Relaxed structures from a DFT study of the etch step (*O)SiF3 + HCl(g) → *OH + SiClF3(g) (HCl breaking the last Si-O back bond; once the site has reacted with 2 HF) on α-cristobalite SiO2(101) with 4.9 NH2 per nm²

They can include metastable forms, forms that only their symmetry keeps from distorting, and reference structures, such as a clean host or a free molecule. Many lattices were held, and may come from another functional. Learned potentials proposed many of the starting structures, and made any amorphous part.

A slab (1 Cl, 3 F, 25 H, 7 N, 56 O and 32 Si atoms), relaxed in r2SCAN+rVV10 with the first 40 atoms held:
124
Lattice="12.8567 0 0 -2.0524 12.6918 0 0 0 25" pbc="T T F"
H 7.08 2.814 6
H 3.353 5.987 6
H -0.375 9.16 6
H 8.755 12.333 6
H 1.73 0.184 6.474
H 10.859 3.357 6.474
H 7.132 6.53 6.474
H 3.405 9.703 6.474
O 5.86 1.102 7.332
O 2.133 4.275 7.332
O 11.262 7.448 7.332
O 7.535 10.621 7.332
Si 6.589 2.542 7.355
Si 2.862 5.715 7.355
Si -0.866 8.888 7.355
Si 8.264 12.061 7.355
Si 2.254 0.295 7.843
O 9.267 0.518 7.774
Si 11.383 3.467 7.843
O 5.539 3.691 7.774
Si 7.656 6.64 7.843
O 1.812 6.864 7.774
Si 3.929 9.813 7.843
O 10.941 10.037 7.774
O 0 2.816 7.898
O 9.129 5.989 7.898
O 5.402 9.162 7.898
O 1.675 12.335 7.898
Si 5.232 0.017 8.345
O 2.383 1.84 8.29
Si 1.505 3.19 8.345
O 11.512 5.013 8.29
Si 10.634 6.363 8.345
O 7.785 8.186 8.29
Si 6.907 9.536 8.345
O 4.058 11.358 8.29
O 7.806 2.577 8.414
O 4.078 5.75 8.414
O 0.351 8.923 8.414
O 9.481 12.096 8.414
Si 9.102 1.719 8.849
Si 5.377 4.894 8.849
Si 1.648 8.065 8.847
O 10.409 2.671 8.87
O 6.683 5.845 8.865
O 2.955 9.017 8.867
Si 10.779 11.238 8.854
O -0.775 12.193 8.865
O 5.287 0.632 9.843
O 1.525 3.819 9.827
O 10.699 7.017 9.812
O 6.925 10.166 9.835
O 5.165 4.321 10.342
O 1.431 7.486 10.337
O 8.889 1.148 10.353
O 10.571 10.673 10.354
Si 4.534 0.372 11.244
O 1.674 11.656 11.162
O 0.135 2.166 11.334
Si 0.91 3.589 11.297
O 9.253 5.392 11.271
Si 10.067 6.788 11.269
O 5.715 8.344 11.299
Si 6.319 9.847 11.299
O 3.505 1.592 11.521
O -0.112 4.794 11.627
O 9.035 7.993 11.569
O 5.094 10.792 11.733
Si 9.491 1.399 11.827
Si 2.011 7.657 11.836
O 7.228 3.82 11.926
Si 5.729 4.418 11.854
O 3.492 7.026 11.93
Si -1.742 10.832 11.872
H 5.124 11.751 11.851
O 10.917 0.672 11.977
O -0.285 10.16 12.026
O 9.637 2.955 12.22
Si 8.728 4.3 12.339
O 2.112 9.215 12.265
Si 1.252 10.584 12.307
O -1.631 12.384 12.314
Si 12.441 1.079 12.403
O 2.103 3.61 12.389
O 5.805 5.942 12.392
O 11.248 6.795 12.372
Si 5.02 7.353 12.374
O 7.534 9.981 12.384
O 5.631 0.294 12.456
Si 3.388 2.678 12.733
O 4.733 3.575 12.804
Si -0.299 5.925 12.784
O 1.021 6.869 12.849
Si 8.833 9.062 12.766
O 8.454 0.711 12.895
O 10.118 10.037 12.871
H 3.23 12.394 13.157
N 1.603 11.337 13.804
N 8.93 4.938 13.901
N 5.2 8.059 13.924
N -0.234 1.742 13.96
H 8.76 5.932 14.047
H 4.898 9.024 14.012
H 7.842 11.216 13.965
H 1.182 12.242 14.013
H -0.397 2.742 14.069
N 3.148 1.894 14.228
N 8.569 8.25 14.244
Si 7.802 1.07 14.305
F 6.71 2.199 14.292
N -0.547 5.191 14.299
H 2.186 1.857 14.55
H 7.581 8.143 14.468
H 11.338 5.091 14.578
H 1.638 10.766 14.637
H 12.198 1.239 14.729
H 8.594 4.401 14.691
H 4.862 7.529 14.716
F 5.094 12.481 14.936
H 3.79 2.094 14.981
H 9.063 8.608 15.049
H 0.041 5.446 15.077
Cl 8.26 11.605 15.129
F 8.884 1.649 15.298

A slab (1 Cl, 3 F, 25 H, 7 N, 56 O and 32 Si atoms), relaxed in r2SCAN+rVV10 with the first 40 atoms held:
124
Lattice="12.8567 0 0 -2.0524 12.6918 0 0 0 25" pbc="T T F"
H 7.08 2.814 6
H 3.353 5.987 6
H -0.375 9.16 6
H 8.755 12.333 6
H 1.73 0.184 6.474
H 10.859 3.357 6.474
H 7.132 6.53 6.474
H 3.405 9.703 6.474
O 5.86 1.102 7.332
O 2.133 4.275 7.332
O 11.262 7.448 7.332
O 7.535 10.621 7.332
Si 6.589 2.542 7.355
Si 2.862 5.715 7.355
Si -0.866 8.888 7.355
Si 8.264 12.061 7.355
Si 2.254 0.295 7.843
O 9.267 0.518 7.774
Si 11.383 3.467 7.843
O 5.539 3.691 7.774
Si 7.656 6.64 7.843
O 1.812 6.864 7.774
Si 3.929 9.813 7.843
O 10.941 10.037 7.774
O 0 2.816 7.898
O 9.129 5.989 7.898
O 5.402 9.162 7.898
O 1.675 12.335 7.898
Si 5.232 0.017 8.345
O 2.383 1.84 8.29
Si 1.505 3.19 8.345
O 11.512 5.013 8.29
Si 10.634 6.363 8.345
O 7.785 8.186 8.29
Si 6.907 9.536 8.345
O 4.058 11.358 8.29
O 7.806 2.577 8.414
O 4.078 5.75 8.414
O 0.351 8.923 8.414
O 9.481 12.096 8.414
Si 9.102 1.72 8.848
Si 1.648 8.065 8.847
O 10.409 2.673 8.87
Si 5.375 4.891 8.854
O 6.683 5.842 8.867
O 2.956 9.016 8.868
Si 10.779 11.238 8.852
O -0.775 12.194 8.865
O 5.277 0.638 9.837
O 1.572 3.873 9.801
O 10.66 6.984 9.832
O 6.912 10.168 9.831
O 8.888 1.136 10.34
O 1.426 7.487 10.338
O 10.586 10.657 10.349
O 5.168 4.318 10.352
O 1.732 11.624 11.185
Si 4.571 0.351 11.255
O 0.349 2.138 11.29
Si 1.019 3.607 11.286
Si 10.095 6.721 11.317
O 5.773 8.276 11.276
Si 6.325 9.797 11.289
O 9.373 5.271 11.358
O 3.518 1.544 11.571
O 11.097 0.691 11.722
O -0.063 4.744 11.656
O 9.053 7.906 11.68
Si 9.584 1.247 11.794
Si 2.042 7.631 11.825
O 5.079 10.703 11.754
O 7.263 3.791 11.889
Si 5.767 4.381 11.855
O 3.525 6.995 11.864
Si -1.693 10.799 11.854
H 5.075 11.666 11.861
O -0.244 10.104 11.992
Si 12.567 1.058 12.305
O 9.576 2.766 12.344
O 2.151 9.18 12.286
O 7.555 9.971 12.347
Si 1.285 10.548 12.316
O -1.525 12.348 12.299
O 5.733 0.316 12.401
O 2.23 3.674 12.356
Si 8.76 4.172 12.384
O 5.817 5.896 12.424
O 11.314 6.769 12.38
Si 5.041 7.31 12.351
O 8.795 0.265 12.844
Si 3.443 2.665 12.751
O 4.829 3.495 12.834
Si -0.245 5.89 12.799
Si 8.845 9.073 12.795
O 1.083 6.824 12.854
O 10.143 10.042 12.862
H 7.123 12.065 12.884
H 3.397 12.497 13.177
N 1.59 11.296 13.823
N -0.205 1.714 13.875
N 5.168 8.056 13.889
H 4.794 8.998 13.932
H -0.407 2.706 13.991
N 8.914 4.832 13.951
H 1.202 12.219 14.01
H 8.749 5.831 14.055
N 3.147 1.91 14.253
N -0.498 5.166 14.318
N 8.566 8.37 14.321
H 2.162 1.825 14.495
H 12.234 1.193 14.635
F 7.546 2.036 14.553
H 11.392 5.076 14.615
H 7.589 8.271 14.579
H 8.473 4.334 14.713
H 4.83 7.527 14.682
H 1.565 10.731 14.66
H 3.688 2.214 15.05
H 0.112 5.389 15.089
H 9.126 8.666 15.106
Cl 5.253 11.802 15.254
F 9.722 0.877 15.38
Si 8.154 0.915 15.462
F 7.838 1.384 16.936

A slab (1 Cl, 3 F, 25 H, 7 N, 56 O and 32 Si atoms), relaxed in r2SCAN+rVV10 with the first 40 atoms held:
124
Lattice="12.8567 0 0 -2.0524 12.6918 0 0 0 25" pbc="T T F"
H 7.08 2.814 6
H 3.353 5.987 6
H -0.375 9.16 6
H 8.755 12.333 6
H 1.73 0.184 6.474
H 10.859 3.357 6.474
H 7.132 6.53 6.474
H 3.405 9.703 6.474
O 5.86 1.102 7.332
O 2.133 4.275 7.332
O 11.262 7.448 7.332
O 7.535 10.621 7.332
Si 6.589 2.542 7.355
Si 2.862 5.715 7.355
Si -0.866 8.888 7.355
Si 8.264 12.061 7.355
Si 2.254 0.295 7.843
O 9.267 0.518 7.774
Si 11.383 3.467 7.843
O 5.539 3.691 7.774
Si 7.656 6.64 7.843
O 1.812 6.864 7.774
Si 3.929 9.813 7.843
O 10.941 10.037 7.774
O 0 2.816 7.898
O 9.129 5.989 7.898
O 5.402 9.162 7.898
O 1.675 12.335 7.898
Si 5.232 0.017 8.345
O 2.383 1.84 8.29
Si 1.505 3.19 8.345
O 11.512 5.013 8.29
Si 10.634 6.363 8.345
O 7.785 8.186 8.29
Si 6.907 9.536 8.345
O 4.058 11.358 8.29
O 7.806 2.577 8.414
O 4.078 5.75 8.414
O 0.351 8.923 8.414
O 9.481 12.096 8.414
Si 9.103 1.722 8.842
Si 1.649 8.065 8.849
O 10.409 2.672 8.87
Si 5.376 4.893 8.852
O 6.684 5.842 8.866
O 2.955 9.017 8.867
Si 10.778 11.238 8.851
O -0.775 12.192 8.867
O 5.288 0.631 9.843
O 1.541 3.843 9.817
O 10.683 7.003 9.821
O 6.925 10.17 9.829
O 8.894 1.143 10.34
O 5.169 4.319 10.348
O 1.43 7.486 10.34
O 10.571 10.67 10.354
O 1.698 11.651 11.182
Si 4.55 0.372 11.253
O 0.223 2.158 11.324
Si 0.956 3.602 11.296
O 9.304 5.355 11.326
Si 10.087 6.772 11.297
O 5.731 8.319 11.281
Si 6.325 9.828 11.292
O 3.51 1.587 11.523
O -0.099 4.772 11.646
O 9.062 7.973 11.63
O 5.082 10.762 11.714
Si 9.534 1.348 11.8
Si 2.025 7.645 11.836
H 5.144 11.718 11.833
O 10.991 0.681 11.896
O 7.242 3.805 11.922
Si 5.745 4.405 11.859
O 3.506 7.013 11.908
Si -1.717 10.828 11.858
O -0.268 10.144 12.02
O 9.62 2.888 12.275
O 2.124 9.201 12.273
Si 1.273 10.575 12.322
O -1.59 12.373 12.316
Si 12.496 1.078 12.375
O 2.162 3.646 12.372
Si 8.738 4.256 12.369
O 5.809 5.925 12.406
O 11.289 6.801 12.376
Si 5.03 7.342 12.365
O 7.541 9.968 12.36
O 5.652 0.328 12.461
Si 3.412 2.674 12.736
O 8.556 0.533 12.829
O 4.783 3.534 12.823
Si -0.273 5.91 12.799
Si 8.822 9.08 12.794
O 1.052 6.845 12.856
O 10.157 10.026 12.888
H 3.283 12.423 13.168
N 1.604 11.323 13.821
N -0.208 1.736 13.937
N 8.911 4.894 13.938
N 5.191 8.07 13.906
H 4.873 9.031 13.973
H 1.201 12.24 14.008
H -0.361 2.735 14.062
H 8.733 5.889 14.062
N 3.14 1.89 14.225
H -1.467 9.307 14.219
Si 8.091 0.645 14.34
N -0.528 5.16 14.309
N 8.554 8.338 14.297
H 2.167 1.843 14.514
H 11.345 5.037 14.54
H 7.581 8.269 14.58
H 12.265 1.224 14.72
F 7.34 1.992 14.657
H 8.506 4.375 14.706
H 4.841 7.549 14.7
H 1.557 10.749 14.653
F 5.106 12.14 14.742
H 3.745 2.115 15.002
H -0.035 5.547 15.102
H 9.17 8.503 15.079
F 9.332 0.607 15.312
Cl -0.881 8.92 15.312

A slab (1 Cl, 3 F, 25 H, 7 N, 56 O and 32 Si atoms), relaxed in r2SCAN+rVV10 with the first 40 atoms held:
124
Lattice="12.8567 0 0 -2.0524 12.6918 0 0 0 25" pbc="T T F"
H 7.08 2.814 6
H 3.353 5.987 6
H -0.375 9.16 6
H 8.755 12.333 6
H 1.73 0.184 6.474
H 10.859 3.357 6.474
H 7.132 6.53 6.474
H 3.405 9.703 6.474
O 5.86 1.102 7.332
O 2.133 4.275 7.332
O 11.262 7.448 7.332
O 7.535 10.621 7.332
Si 6.589 2.542 7.355
Si 2.862 5.715 7.355
Si -0.866 8.888 7.355
Si 8.264 12.061 7.355
Si 2.254 0.295 7.843
O 9.267 0.518 7.774
Si 11.383 3.467 7.843
O 5.539 3.691 7.774
Si 7.656 6.64 7.843
O 1.812 6.864 7.774
Si 3.929 9.813 7.843
O 10.941 10.037 7.774
O 0 2.816 7.898
O 9.129 5.989 7.898
O 5.402 9.162 7.898
O 1.675 12.335 7.898
Si 5.232 0.017 8.345
O 2.383 1.84 8.29
Si 1.505 3.19 8.345
O 11.512 5.013 8.29
Si 10.634 6.363 8.345
O 7.785 8.186 8.29
Si 6.907 9.536 8.345
O 4.058 11.358 8.29
O 7.806 2.577 8.414
O 4.078 5.75 8.414
O 0.351 8.923 8.414
O 9.481 12.096 8.414
Si 9.104 1.722 8.842
Si 1.649 8.065 8.849
Si 10.779 11.239 8.849
O 10.409 2.673 8.87
Si 5.376 4.892 8.852
O 6.684 5.843 8.866
O 2.955 9.017 8.867
O -0.775 12.192 8.867
O 5.282 0.628 9.844
O 1.546 3.848 9.814
O 10.678 7.002 9.823
O 6.924 10.17 9.829
O 8.901 1.144 10.341
O 5.17 4.317 10.348
O 1.43 7.487 10.342
O 10.571 10.667 10.351
O 1.672 11.662 11.185
Si 4.535 0.378 11.251
O 0.202 2.183 11.315
Si 0.954 3.616 11.292
O 9.271 5.39 11.339
Si 10.081 6.791 11.301
O 5.706 8.326 11.27
Si 6.301 9.835 11.282
O 3.504 1.601 11.516
O -0.091 4.798 11.633
O 9.086 8.021 11.629
O 5.057 10.772 11.685
Si 9.536 1.361 11.804
Si 2.018 7.654 11.84
H 5.121 11.728 11.813
O 10.992 0.693 11.911
O 7.236 3.806 11.935
Si 5.74 4.408 11.861
O 3.496 7.016 11.928
Si -1.72 10.85 11.851
O -0.285 10.143 12.03
O 9.624 2.908 12.258
O 2.116 9.212 12.269
Si 1.256 10.58 12.323
O -1.571 12.398 12.289
Si 12.502 1.096 12.375
O 2.154 3.654 12.374
Si 8.732 4.267 12.373
O 5.806 5.932 12.398
O 11.278 6.801 12.384
Si 5.024 7.347 12.364
O 7.501 9.968 12.365
O 5.637 0.33 12.459
Si 3.405 2.68 12.735
O 8.552 0.554 12.83
O 4.772 3.545 12.827
Si -0.277 5.92 12.797
Si 8.807 9.115 12.793
O 1.039 6.867 12.865
O 10.098 10.126 12.891
H 3.264 12.429 13.168
N 1.59 11.324 13.823
N -0.178 1.735 13.937
N 8.911 4.893 13.947
N 5.205 8.073 13.904
H 4.902 9.039 13.979
H 1.178 12.235 14.025
H -0.377 2.722 14.088
H 8.734 5.887 14.079
N 3.135 1.888 14.22
Si 8.062 0.638 14.335
N -0.535 5.173 14.305
N 8.566 8.375 14.303
H 2.159 1.828 14.5
H 10.348 10.804 14.508
F 7.278 1.967 14.649
H 11.346 5.057 14.563
H 7.591 8.29 14.577
H 12.381 1.177 14.727
H 8.512 4.367 14.713
H 4.865 7.554 14.702
H 1.599 10.753 14.657
F 5.092 12.11 14.704
H 3.732 2.115 15.001
H 0.019 5.463 15.096
H 9.149 8.622 15.09
F 9.283 0.612 15.329
Cl 10.535 11.259 15.722

A slab (1 Cl, 3 F, 25 H, 7 N, 56 O and 32 Si atoms), relaxed in r2SCAN+rVV10 with the first 40 atoms held:
124
Lattice="12.8567 0 0 -2.0524 12.6918 0 0 0 25" pbc="T T F"
H 7.08 2.814 6
H 3.353 5.987 6
H -0.375 9.16 6
H 8.755 12.333 6
H 1.73 0.184 6.474
H 10.859 3.357 6.474
H 7.132 6.53 6.474
H 3.405 9.703 6.474
O 5.86 1.102 7.332
O 2.133 4.275 7.332
O 11.262 7.448 7.332
O 7.535 10.621 7.332
Si 6.589 2.542 7.355
Si 2.862 5.715 7.355
Si -0.866 8.888 7.355
Si 8.264 12.061 7.355
Si 2.254 0.295 7.843
O 9.267 0.518 7.774
Si 11.383 3.467 7.843
O 5.539 3.691 7.774
Si 7.656 6.64 7.843
O 1.812 6.864 7.774
Si 3.929 9.813 7.843
O 10.941 10.037 7.774
O 0 2.816 7.898
O 9.129 5.989 7.898
O 5.402 9.162 7.898
O 1.675 12.335 7.898
Si 5.232 0.017 8.345
O 2.383 1.84 8.29
Si 1.505 3.19 8.345
O 11.512 5.013 8.29
Si 10.634 6.363 8.345
O 7.785 8.186 8.29
Si 6.907 9.536 8.345
O 4.058 11.358 8.29
O 7.806 2.577 8.414
O 4.078 5.75 8.414
O 0.351 8.923 8.414
O 9.481 12.096 8.414
Si 5.378 4.895 8.85
Si 10.778 11.236 8.85
Si 9.102 1.716 8.853
O 10.409 2.67 8.871
O 6.685 5.842 8.868
Si 1.65 8.065 8.851
O 2.954 9.019 8.866
O -0.776 12.196 8.868
O 5.227 0.654 9.828
O 1.561 3.884 9.799
O 10.675 7.005 9.821
O 6.933 10.196 9.816
O 1.454 7.468 10.34
O 10.581 10.642 10.338
O 8.905 1.138 10.359
O 5.191 4.322 10.357
Si 4.721 0.374 11.331
O 0.36 2.145 11.3
Si 0.984 3.627 11.271
Si 10.106 6.775 11.309
O 5.753 8.365 11.267
Si 6.352 9.875 11.291
O 9.357 5.34 11.351
O 1.948 11.629 11.404
O 3.595 1.504 11.737
O -0.102 4.741 11.667
O 9.066 7.952 11.669
O 5.116 10.798 11.727
O 11.1 0.735 11.796
Si 9.601 1.319 11.802
Si 5.814 4.462 11.847
Si 2.07 7.63 11.831
Si -1.66 10.785 11.828
O 7.286 3.825 11.934
O 3.554 6.992 11.895
O -0.196 10.117 11.907
H 5.109 11.753 11.9
O -1.503 12.343 12.241
O 6.021 0.536 12.269
Si 12.603 1.042 12.312
O 9.65 2.858 12.284
O 2.226 3.721 12.321
O 2.172 9.169 12.286
O 7.591 10.006 12.332
Si 8.794 4.235 12.388
O 5.886 5.98 12.374
O 11.336 6.815 12.359
Si 5.068 7.382 12.351
Si 1.296 10.534 12.407
Si 3.479 2.787 12.678
O 4.824 3.63 12.847
Si -0.247 5.914 12.796
O 1.103 6.807 12.847
Si 8.868 9.112 12.796
O 8.788 0.427 12.903
O 10.205 10.031 12.861
H 5.906 0.583 13.257
N -0.044 1.662 13.899
N 5.226 8.101 13.89
N 8.99 4.852 13.963
H 4.97 9.08 13.965
N 1.211 11.192 13.964
H -0.307 2.633 14.063
H 8.786 5.837 14.12
H 2.157 1.681 14.291
N 3.071 2.167 14.324
N -0.492 5.181 14.319
N 8.589 8.399 14.318
H 2.017 11.656 14.381
Si 7.019 12.531 14.357
H 11.383 5 14.523
H 7.603 8.285 14.541
F 8.51 12.025 14.502
H 12.458 1.085 14.652
H 3.857 1.523 14.697
H 8.655 4.297 14.74
H 4.872 7.6 14.694
H 0.703 10.681 14.673
F 6.078 11.327 14.691
H 2.974 2.927 14.996
H -0.057 5.626 15.116
H 9.085 8.78 15.111
Cl 5.485 0.652 15.209
F 8.917 0.953 15.454

A slab (3 F, 24 H, 7 N, 56 O and 32 Si atoms), relaxed in r2SCAN+rVV10 with the first 40 atoms held:
122
Lattice="12.8567 0 0 -2.0524 12.6918 0 0 0 25" pbc="T T F"
H 7.08 2.814 6
H 3.353 5.987 6
H -0.375 9.16 6
H 8.755 12.333 6
H 1.73 0.184 6.474
H 10.859 3.357 6.474
H 7.132 6.53 6.474
H 3.405 9.703 6.474
O 5.86 1.102 7.332
O 2.133 4.275 7.332
O 11.262 7.448 7.332
O 7.535 10.621 7.332
Si 6.589 2.542 7.355
Si 2.862 5.715 7.355
Si -0.866 8.888 7.355
Si 8.264 12.061 7.355
Si 2.254 0.295 7.843
O 9.267 0.518 7.774
Si 11.383 3.467 7.843
O 5.539 3.691 7.774
Si 7.656 6.64 7.843
O 1.812 6.864 7.774
Si 3.929 9.813 7.843
O 10.941 10.037 7.774
O 0 2.816 7.898
O 9.129 5.989 7.898
O 5.402 9.162 7.898
O 1.675 12.335 7.898
Si 5.232 0.017 8.345
O 2.383 1.84 8.29
Si 1.505 3.19 8.345
O 11.512 5.013 8.29
Si 10.634 6.363 8.345
O 7.785 8.186 8.29
Si 6.907 9.536 8.345
O 4.058 11.358 8.29
O 7.806 2.577 8.414
O 4.078 5.75 8.414
O 0.351 8.923 8.414
O 9.481 12.096 8.414
Si 9.099 1.719 8.841
Si 1.65 8.064 8.85
O 10.408 2.668 8.873
Si 5.378 4.894 8.85
O 6.684 5.844 8.867
O 2.954 9.018 8.866
Si 10.781 11.238 8.856
O -0.771 12.193 8.867
O 5.259 0.657 9.827
O 1.565 3.854 9.811
O 10.667 6.997 9.825
O 6.927 10.18 9.825
O 8.858 1.139 10.338
O 5.193 4.312 10.349
O 1.446 7.476 10.341
O 10.602 10.673 10.36
Si 4.662 0.393 11.301
O 0.341 2.149 11.347
Si 1.024 3.609 11.306
O 9.294 5.342 11.329
Si 10.084 6.758 11.307
O 5.761 8.32 11.271
Si 6.342 9.836 11.291
O 1.963 11.613 11.353
O 3.562 1.528 11.639
O 11.076 0.692 11.698
O -0.065 4.746 11.665
O 9.06 7.951 11.669
O 5.088 10.745 11.727
Si 9.604 1.318 11.752
Si 2.055 7.627 11.834
O 7.255 3.763 11.95
Si 5.769 4.412 11.857
O 3.538 6.991 11.899
Si -1.68 10.826 11.868
H 5.101 11.696 11.901
O -0.206 10.176 11.988
O 9.647 2.854 12.239
Si 12.528 1.069 12.343
O 2.159 9.17 12.289
O 7.565 9.988 12.35
O -1.557 12.37 12.334
O 5.875 0.449 12.401
O 2.253 3.703 12.354
Si 8.769 4.216 12.363
O 5.858 5.931 12.388
O 11.303 6.765 12.367
Si 5.06 7.342 12.352
Si 1.318 10.551 12.393
H 6.29 1.309 12.54
Si 3.442 2.677 12.785
O 4.82 3.541 12.833
Si -0.251 5.898 12.797
Si 8.856 9.103 12.8
O 8.744 0.45 12.851
O 1.076 6.83 12.854
O 10.18 10.036 12.871
N 12.465 1.717 13.898
N 8.972 4.832 13.938
N 5.224 8.065 13.893
N 1.36 11.27 13.938
H 4.96 9.043 13.956
H -0.421 2.714 14.076
H 8.761 5.814 14.098
H 2.799 0.98 14.23
H 2.231 11.697 14.229
N 3.213 1.906 14.272
N -0.499 5.182 14.325
N 8.583 8.385 14.323
Si 6.876 12.564 14.321
H 11.381 5.054 14.574
H 7.6 8.261 14.551
F 5.841 11.424 14.62
F 8.32 12.006 14.6
H 12.281 1.16 14.716
H 8.661 4.273 14.722
H 4.849 7.564 14.687
H 0.937 10.78 14.713
H 2.842 2.422 15.056
H 0.027 5.538 15.11
H 9.088 8.757 15.114
F 8.677 1.008 15.384

A slab (1 Cl, 3 F, 25 H, 7 N, 56 O and 32 Si atoms), relaxed in r2SCAN+rVV10 with the first 40 atoms held:
124
Lattice="12.8567 0 0 -2.0524 12.6918 0 0 0 25" pbc="T T F"
H 7.08 2.814 6
H 3.353 5.987 6
H -0.375 9.16 6
H 8.755 12.333 6
H 1.73 0.184 6.474
H 10.859 3.357 6.474
H 7.132 6.53 6.474
H 3.405 9.703 6.474
O 5.86 1.102 7.332
O 2.133 4.275 7.332
O 11.262 7.448 7.332
O 7.535 10.621 7.332
Si 6.589 2.542 7.355
Si 2.862 5.715 7.355
Si -0.866 8.888 7.355
Si 8.264 12.061 7.355
Si 2.254 0.295 7.843
O 9.267 0.518 7.774
Si 11.383 3.467 7.843
O 5.539 3.691 7.774
Si 7.656 6.64 7.843
O 1.812 6.864 7.774
Si 3.929 9.813 7.843
O 10.941 10.037 7.774
O 0 2.816 7.898
O 9.129 5.989 7.898
O 5.402 9.162 7.898
O 1.675 12.335 7.898
Si 5.232 0.017 8.345
O 2.383 1.84 8.29
Si 1.505 3.19 8.345
O 11.512 5.013 8.29
Si 10.634 6.363 8.345
O 7.785 8.186 8.29
Si 6.907 9.536 8.345
O 4.058 11.358 8.29
O 7.806 2.577 8.414
O 4.078 5.75 8.414
O 0.351 8.923 8.414
O 9.481 12.096 8.414
Si 5.377 4.892 8.849
Si 1.651 8.066 8.85
Si 9.098 1.717 8.852
O 10.408 2.663 8.871
O 6.679 5.847 8.864
O 2.952 9.024 8.866
Si 10.778 11.24 8.851
O -0.77 12.188 8.866
O 5.319 0.629 9.836
O 1.546 3.854 9.814
O 10.661 7.041 9.807
O 6.962 10.141 9.829
O 5.173 4.296 10.333
O 8.859 1.132 10.359
O 1.448 7.513 10.355
O 10.566 10.704 10.362
H 5.454 12.034 10.922
O 1.699 11.772 11.236
Si 4.584 0.492 11.264
O 0.121 2.274 11.32
Si 0.92 3.681 11.286
O 9.127 5.545 11.297
Si 10.008 6.901 11.273
Si 6.26 10.012 11.283
O 3.563 1.736 11.44
O 5.466 8.612 11.424
O 5.201 11.236 11.404
O -0.077 4.912 11.586
O 9.055 8.166 11.579
Si 9.486 1.477 11.819
Si 5.716 4.502 11.844
Si 1.98 7.718 11.87
Si 11.049 10.94 11.885
O 10.925 0.769 11.955
O 7.198 3.879 12.002
O 9.639 3.063 12.067
O 3.441 7.086 12.059
O -0.344 10.263 12.09
O 5.807 6.068 12.222
O 2.064 9.306 12.238
Si 8.712 4.375 12.332
Si 1.2 10.65 12.259
O -1.623 12.497 12.276
Si 12.438 1.188 12.386
O 2.097 3.674 12.398
O 11.2 6.853 12.362
Si 4.985 7.448 12.446
O 7.444 10.086 12.381
O 5.572 0.571 12.528
Si 3.401 2.756 12.703
O 4.707 3.71 12.837
Si -0.339 6 12.77
Si 8.752 9.22 12.787
H 4.057 12.496 12.806
O 0.942 6.995 12.878
O 10.032 10.222 12.911
O 8.511 0.843 12.964
N -0.229 1.836 13.947
N 8.994 4.959 13.904
N 1.426 11.391 13.891
H 1.236 12.415 13.913
N 5.28 7.953 14.037
N 3.143 1.848 14.138
H -0.395 2.837 14.059
H 8.763 5.932 14.097
H 2.48 11.264 14.207
N -0.586 5.209 14.257
N 8.505 8.392 14.254
H 4.957 8.888 14.303
H 2.208 1.944 14.525
H 11.292 5.093 14.509
H 7.517 8.258 14.469
Si 8.499 0.931 14.559
H 0.852 10.95 14.608
Cl 4.249 11.009 14.619
H 12.209 1.341 14.724
H 8.782 4.368 14.696
H 5.08 7.294 14.777
H 3.85 1.924 14.859
F 9.457 2.123 15.003
F 7.099 1.326 15.135
H -0.028 5.479 15.053
H 8.998 8.725 15.07
F 7.05 12.36 15.257
